Calculated properties

SiH2I2(ads) → SiHI2(ads) + H(ads) on the Mo(321) surface / rev-vdW-DF2 (remark: this method missed its lab check; it probably has a faster way to split; only an estimate, as no saddle converged; a reactant or product has no intact minimum) / Ea,app (from the gas-phase reactant): -1.30 eV
reaction Ir(MeCp)(chd)* → Ir(cyclo[CH2CHCHCHCHCH])(MeCp)* + H* on Ir(111) precovered with 1.2 (MeCp) per nm², 1.61 nm² cell, chd: 1,3-cyclohexadiene / RPBE//rev-vdW-DF2 (remark: any barrier to entering the layer is left out) / Ea,app (from the gas-phase reactant): 1.39 eV
the reaction SiH2Cl2* → SiH2Cl* + Cl* on Rh(111) / rev-vdW-DF2 (remark: this method missed its lab check; it probably has a faster way to split; only an estimate, as no saddle converged; a reactant or product has no intact minimum) / Ea,app (from the gas-phase reactant): -0.42 eV
HCN(ads) → CH(ads) + N(ads) on tetragonal MoSi2(112) (Si termination, Si precoverage 16.9 nm⁻²), 1.24 nm² cell / rev-vdW-DF2 (remark: this method missed its lab check on clean surfaces' barriers; the layer has a lower arrangement that the search missed; the barrier may be too high, as the path starts above the reactants' lowest state; the surface itself rearranges; counts from the reactant's rearranged layer; the top may be too high, as its layer is in a higher form than the reactant's) / Ea,app (from the gas-phase reactant): -0.59 eV / ΔETS relative to the clean surface (gas-phase reference for both): 0.01 eV
the reaction Ru(Me-amd)2(CO)2* → Ru(Me-amd)2(CO)* + CO* on Ru(0001) precovered with 12.6 Si per nm², 1.59 nm² cell, Me-amd: N,N'-dimethylacetamidinate / rev-vdW-DF2 (remark: this method missed its lab check on clean surfaces' barriers; the layer has a lower arrangement that the search missed; the surface itself rearranges; the layer rearranges into a lower form than its reference; the search may have missed a lower arrangement of the layer; DFT didn't follow the whole path) / Ea,app (from the gas-phase reactant): -0.42 eV
surface reaction Al(CH2CHCH2)(C2H5)2_ads → Al(C2H5)2_ads + CH2CHCH2_ads at the Al/Ni-terminated (110) surface of NiAl / RPBE//rev-vdW-DF2 / Ea,app (from the gas-phase reactant): 0.12 eV
reaction N2* → 2 N* on Al-terminated θ-CuAl2(001) / r2SCAN+rVV10//rev-vdW-DF2 (remark: the same calculation in rev-vdW-DF2 missed its lab check) / Ea,app (from the gas-phase reactant): 0.27 eV
the reaction SiClI3* → SiI3* + Cl* on Co/Si-terminated CoSi(100) / r2SCAN+rVV10//rev-vdW-DF2 (remark: the same calculation in rev-vdW-DF2 missed its lab check; the slab's lower magnetic state isn't used) / Ea,app (from the gas-phase reactant): -1.84 eV